DFT results

| Crystal | Symmetry | Case | Theory | Remark | Result |
|---|---|---|---|---|---|
| aqueous reaction H2O + Si(OH)2(NHSiH3)(OP(O)(OH)2) → SiH3(NH2) + Si(OH)3(OP(O)(OH)2) | - | 1 molar in pure water, molecules treated as undissociated, explicit solvent omitted | ωB97M-V/SMD//B3LYP-D4 | checked against only a few measurements | Gibbs free energy change for the reaction at 25 °C -34.3 kJ mol⁻¹; ΔE_rxn (electronic) -15.3 kJ mol⁻¹ |
| 4H-SiC | P63mc | Os on Si's site, in its lowest form at each charge | r²SCAN | its two charges lie on unlike sites or axes; not checked against measurements | transition level ε(+1/0) measured from the VBM 0.72 eV; pressure dependence of the (+1/0) level above EV, d(ET − EV)/dP 2 meV/GPa; d[EC − ε(+1/0)]/dP 0 meV/GPa |
| surface reaction SiBrI₂_ads → SiBrI_ads + I_ads on C54-type TiSi₂(131) terminated by both Si and Ti atoms (axis convention a < b < c) | - | - | r²SCAN+rVV10//rev-vdW-DF2 | not checked against measurements; a bond is so stretched that an adsorbate may be little more than its pieces | reaction energy with each species adsorbed separately -1.39 eV |
| vapor-phase conversion of TaF₅ and SiH₂I₂ into TaF₄I and SiH₂FI by exchange of ligands | - | - | transition-state theory with Eckart tunneling on CCSD(T)//ωB97X-D3(BJ) | not checked against measurements; its basis overbinds saddles with such heavy atoms, so the barrier is probably too low | common logarithm of the high-pressure limiting rate coefficient in cm³ molecule⁻¹ s⁻¹ at 100 °C -21.0; common logarithm of the high-pressure limiting rate coefficient in cm³ molecule⁻¹ s⁻¹ at 200 °C -19.7; common logarithm of the high-pressure limiting rate coefficient in cm³ molecule⁻¹ s⁻¹ at 300 °C -18.8; common logarithm of the high-pressure limiting rate coefficient in cm³ molecule⁻¹ s⁻¹ at 400 °C -18.2 |
| N-doped amorphous In-Zn-O (one N_O, In:Zn = 5:1) | - | at the oxygen site whose three bonds to indium measured 2.09, 2.14 and 2.19 Å before defect formation | HISS | a learned potential made the glass; not checked against measurements, and a related check on crystals missed; one site in one model | transition level ε(+1/−1) measured down from the CBM 0.10 eV; transition level ε(+1/−1) measured from the VBM 2.66 eV |
| a-InGaO (In:Ga = 2:1) | - | In atom (bonded to 5 O; to 6 O without the defect; 3.65 Å from the defect) at an O vacancy holding one H (charge +1; as H on metal; the missing O was bonded to 2 In and 1 Ga; nearest metals In at 2.0 Å, In at 2.1 Å, Ga at 2.8 Å, In at 3.1 Å and Ga at 3.2 Å) | HSE06 on r²SCAN geometries | such values missed their lab check, which had only other elements; a learned potential made the glass; includes a lasting rearrangement of the glass | nuclear quadrupole interaction constant C_Q(¹¹⁵In) 268 MHz |
| amorphous InGaZnO₄ | - | In atom (with a share of the trapped electrons; neighbours O at 2.13, 2.15 and 2.18 Å; nearest metal Ga at 2.95 Å; 4.61 Å from the defect) at interstitial H (charge -1; as a hydroxyl; nearest metals Ga at 2.2 Å, Ga at 2.5 Å, Ga at 2.7 Å, Zn at 2.8 Å and In at 3.0 Å) | LAK ΔSCF on r²SCAN geometries | not checked against measurements; a learned potential made the glass; metals trap two of the electrons, and in HSE06 such forms are almost never as stable as charge +1; includes a lasting rearrangement of the glass; without the cell's charged background, about 0.2 eV higher per unit of positive charge | In 3d chemical shift in binding energy, referenced to the average of all In sites in the defect-free film -0.36 eV |
| P42/nmc tetragonal Hf₀.₅Zr₀.₅O₂, Al on 6.25% of cation sites, compensating O vacancies on 1.56% of O sites | - | Hf₁₅Zr₁₅Al₂O₆₃ SQS supercell, one configuration, matched to the polar phase's (001) plane at -3% biaxial strain, own lowest-energy orientation | LDA | not checked against measurements; the tetragonal cell is distorted, and is tetragonal only on average | pseudocubic short-axis length 4.828 angstrom; intermediate pseudo-cubic cell parameter 5.023 angstrom; longest pseudocubic lattice parameter 5.156 angstrom |
| aqueous reaction H7FO12Si8 (SMILES F[Si]12O[SiH]3O[SiH]4O[SiH]5O[SiH](O3)O[SiH](O[SiH](O5)O[SiH](O4)O1)O2) + H2O → H9FO13Si8 (SMILES O[SiH]1O[SiH]2O[SiH]3O[SiH](O1)O[SiH]1O[SiH](O3)O[SiH](O2)O[Si](O)(F)O1) | - | 1 molar in pure water, molecules treated as undissociated, explicit solvent omitted | ωB97M-V/SMD//B3LYP-D4 | checked against only a few measurements | Gibbs free energy change for the reaction at 25 °C 19.6 kJ mol⁻¹; ΔE_rxn (electronic) -9.6 kJ mol⁻¹ |
| unimolecular decomposition Se(OH)₂⁻ → OH + Se(OH)⁻ in vacuum | - | - | ωB97M-V//ωB97X-D3(BJ) | not checked against measurements | energy of dissociation at 0 K 1.77 eV |
| amorphous TiO₂ film surface with an areal OH density of 4.1/nm² | - | reaction O-[C6H11]* + Ru(EtCp)2 → O-Ru(EtCp)* + [C6H11]EtCp (Ru(EtCp)2 = bis(ethylcyclopentadienyl)ruthenium) at a full inhibitor layer of 3-hexyne (bound by hexyne + H* → C6H11*; 2.7 per nm²), cell footprint 1.46 nm² | HSE06-D3(BJ)//r²SCAN+rVV10 | not checked against measurements; one patch of a glass that a learned potential made | ΔE, separated reactants → adsorbed products 1.03 eV |
| otherwise H-terminated Si(001)-(2×1) | - | reaction SnH4(g) → SnH3* + H* (dissociative adsorption) at the two atoms of one dimer (bare Si and bare Si), cell cross-section 2.36 nm² parallel to the surface | transition-state theory on r²SCAN+rVV10 | this method missed its lab check on barriers; a lower path may exist | log10 of the gas-surface reaction rate in s⁻¹ per free site at a reactant gas pressure of 1 Torr and 1000 °C 4.3 |
| atomic P adlayer on Co(0001) | - | 0.85 nm² of surface per periodic cell | optB88-vdW//rev-vdW-DF2 | not checked against measurements | adsorbate formation energy averaged over the layer, 14.1 nm⁻², with chemical potentials set by PH₃(g) and H₂(g) -1.01 eV; adsorbate formation energy averaged over the layer, 16.5 nm⁻², with chemical potentials set by PH₃(g) and H₂(g) -0.85 eV; adsorbate formation energy averaged over the layer, 18.8 nm⁻², with chemical potentials set by PH₃(g) and H₂(g) -0.75 eV |
| the reaction BHCl* → BH* + Cl* on Rh(111) | - | - | harmonic transition-state theory on r²SCAN+rVV10//rev-vdW-DF2 | the same calculation in rev-vdW-DF2 missed its lab check on barriers; the slab's lower magnetic state isn't used | 200 °C forward rate constant, log10(k/s⁻¹) 11.9; 300 °C forward rate constant, log10(k/s⁻¹) 12.0; 400 °C forward rate constant, log10(k/s⁻¹) 12.1; log10 of the site-normalized backward rate constant in s⁻¹ at unit coverages, 300 °C 3.7 |
| c-[C(CH₂CH₂)CH(O)CHCHCHCH]* + O* → c-[C(CH₂CH)CH(O)CHCHCHCH]* + OH* on Ru(101̄1) | - | - | harmonic transition-state theory on optB88-vdW//rev-vdW-DF2 | the same calculation in rev-vdW-DF2 missed its lab check on barriers | common logarithm of the rate constant of the forward reaction in s⁻¹ per site, at 200 °C and unit coverages 0.2; common logarithm of the rate constant of the forward reaction in s⁻¹ per site, at 300 °C and unit coverages 2.5; common logarithm of the rate constant of the forward reaction in s⁻¹ per site, at 400 °C and unit coverages 4.1; log10 of the site-normalized backward rate constant in s⁻¹ at unit coverages, 300 °C 4.2 |
| otherwise hydrogen-terminated Ge(110) surface | - | band of the Ge-H stretch of GeH bonded to three Ge (one mode per cell) at the reacting site before the step SiH3CH3(g) → SiH2CH3* + H* (at two bonded surface atoms (bare Ge and bare Ge)), cell covering 1.4 square nanometres | rev-vdW-DF2 | - | avg. bond length (stretching bonds) 1.566 angstrom |
| wurtzite GaN | P6₃mc | defect pair of a substitutional Li impurity at the Ga site and a Li interstitial defect, charge -1, Cs symmetry, local vibrational mode: the 8th highest of 9 found about its light atoms, in a phonon gap | r²SCAN | further local modes may be missing | proportion of the vibrational mode's kinetic energy carried by the defect Li with the smaller separation from its closest N 0.57; fractional contribution to the mode's kinetic energy from the defect lithium atom whose nearest nitrogen neighbour is further away 0.09; fractional contribution to the mode kinetic energy from a Ga neighbour 2.33 Å away from the Li of the defect 0.04; angle between the c axis and the displacement of the defect Li atom with the shorter nearest-N distance 87 deg |
| the reaction SiF3N(CH3)2* → SiF2N(CH3)2* + F* on Si-terminated TaSi2(10-12) | - | - | optB88-vdW//rev-vdW-DF2 | not checked against measurements | reaction energy with each species adsorbed separately -0.70 eV |
| HfO₂ in the polar orthorhombic Pca2_1 structure with Gd replacing 12.5% and Si replacing 6.25% of the cations, charge-balanced by vacancies on 3.12% of the O sites | - | stress-free, one Hf₂₆Gd₄Si₂O₆₂ SQS, monodomain, 1 = long axis, 3 = polarization direction with fluorite as the nonpolar reference | r²SCAN | not checked against measurements; the polar phase is strongly distorted | piezoelectric coefficient e31 -1.75 C/m2; piezoelectric coefficient e32 -1.56 C/m2; piezoelectric coefficient e15 -0.04 C/m2; piezoelectric coefficient e24 0.86 C/m2 |
| HexSH adsorbed on bare Cu2O(111) | - | molecularly adsorbed at 0.81 per nm² | r²SCAN+rVV10 in VASP | not checked against measurements | adsorbate binding energy Eb (more negative = stronger binding) -2.15 eV |
| the gas-phase dissociative ionization e⁻ + SiCl3(OMe) → SiCl3 + OCH3⁺ (rearranged) + 2 e⁻ | - | - | B2GP-PLYP-D3(BJ)//ωB97X-D3(BJ) | not checked against measurements | thermochemical threshold at 0 K 12.19 eV |
| gas-phase dissociative ionization e⁻ + Zn(NEt2)2 → Zn(NEt2) + NEt2⁺ (rearranged) + 2 e⁻ | - | - | r²SCAN-D4//ωB97X-D3(BJ) | not checked against measurements | thermochemical threshold at 0 K 8.19 eV |
| amorphous In-Ga-Zn-O (In:Ga:Zn = 3:1:1) | - | In atom (neighbours O at 2.06, 2.09, 2.14, 2.21 and 2.35 Å; nearest metal Ga at 2.92 Å; 2.71 Å from the defect) at an O vacancy (charge +1; the missing O was bonded to 3 In and 1 Zn; nearest metals In at 2.1 Å, In at 2.3 Å, Zn at 2.6 Å, In at 2.7 Å and Zn at 2.9 Å) | HSE06 on r²SCAN geometries | a learned potential made the glass; it may ionize in a larger cell; this form is never the stable one in HSE06 | s-orbital spin population in the atom's PAW sphere 0.009 electrons; l = 1 projected spin population in the atom's PAW augmentation sphere 0.002 electrons; d-projected spin population within the atomic PAW sphere 0.001 electrons |
| MgO | Fm-3m | Sn on Mg's site, charge +2, no free-carrier scattering, 1e20 defects/cm³ | PBEsol (partly with r²SCAN force constants) + T-matrix and Boltzmann transport | the same calculation in r2SCAN missed its lab check on dopants that give free carriers; the defect's scattering is probably a little low | lattice thermal conductivity (LTC) at T = 200 K 53.5 W/mK; lattice thermal conductivity (LTC) at T = 400 K 29.9 W/mK; lattice thermal conductivity (LTC) at T = 600 K 20.1 W/mK |